Calculated properties

compound, space group, theory, result
rhombohedral BiLa3Na4S8, R-3m, r2SCAN+rVV10, distance to the next valence band 0.34 eV
orthorhombic Pd2CaSbH, Cmcm, r2SCAN meta-GGA, quadrupole coupling size (Pd) 74.4 MHz; highest NQR line (Pd) 21.2 MHz; field gradient Vzz (Sb) 2.56 ×10²¹ V/m²; field gradient's asymmetry (Sb) 0.60; quadrupole coupling size (Sb) 33.6 MHz; highest NQR line (Sb) 9.49 MHz
Ag2Ir3O8, C2/m, r2SCAN meta-GGA, nearest neighbours (Ir–O) 1.93 Å; nearest neighbours (Ag–O) 2.21 Å
tetragonal gallium bismuthide, P4/nmm, r2SCAN+rVV10, "band centre from the Fermi level (filled shells, Bi 6p) -2.92 eV"